La$_{2}$GeO$_{2}$S$_{3}$ [No. 62] by DFT-r2SCAN => mean Bader charge (La) 2.09 e, mean Bader charge (Ge) 1.42 e, mean Bader charge (O) -1.34 e, mean Bader charge (S) -0.97 e
Y$_{8}$FeIn$_{3}$ [No. 186] by DFT-r2SCAN => mean Bader charge (Y) 1.27 e, mean Bader charge (Fe) -2.90 e, mean Bader charge (In) -2.42 e
Co$_{6}$NiPd [No. 12] by DFT-r2SCAN => mean Bader charge (Co) 0.14 e, mean Bader charge (Ni) -0.22 e, mean Bader charge (Pd) -0.60 e
C$_{11}$H$_{13}$FO$_{4}$ [No. 5] by r2SCAN+rVV10 => mean Bader charge (C) 0.26 e, mean Bader charge (H) 0.19 e, mean Bader charge (O) -1.17 e, mean Bader charge (F) -0.70 e
FeAl$_{5}$ [No. 140] by DFT-r2SCAN => mean Bader charge (Fe) -4.23 e, mean Bader charge (Al) 0.85 e
C$_{20}$H$_{11}$Br$_{2}$NO$_{2}$ [No. 2] by r2SCAN+rVV10 => mean Bader charge (C) 0.15 e, mean Bader charge (H) 0.07 e, mean Bader charge (O) -1.19 e, mean Bader charge (N) -1.27 e, mean Bader charge (Br) -0.06 e
Cr3S4-type FeTi2S4 [C2/m] by DFT-r2SCAN => mean Bader charge (Fe) 1.02 e, mean Bader charge (Ti) 1.72 e, mean Bader charge (S) -1.11 e
Co$_{3}$Ni$_{3}$Si$_{2}$ [No. 160] by DFT-r2SCAN => mean Bader charge (Co) -0.10 e, mean Bader charge (Ni) -0.08 e, mean Bader charge (Si) 0.28 e
TlCeMgS$_{3}$ [No. 62] by r2SCAN+rVV10 => mean Bader charge (Tl) 0.59 e, mean Bader charge (Ce) 1.90 e, mean Bader charge (Mg) 1.67 e, mean Bader charge (S) -1.39 e
Sm2Zn17 [P63/mmc] by DFT-r2SCAN => mean Bader charge (Sm) 1.45 e, mean Bader charge (Zn) -0.17 e
TiPd$_{9}$Te$_{2}$ [No. 123] by DFT-r2SCAN => mean Bader charge (Ti) 1.62 e, mean Bader charge (Pd) -0.23 e, mean Bader charge (Te) 0.24 e
BaScBSe$_{4}$ [No. 11] by DFT-r2SCAN => mean Bader charge (Ba) 1.48 e, mean Bader charge (Sc) 1.81 e, mean Bader charge (B) 0.85 e, mean Bader charge (Se) -1.04 e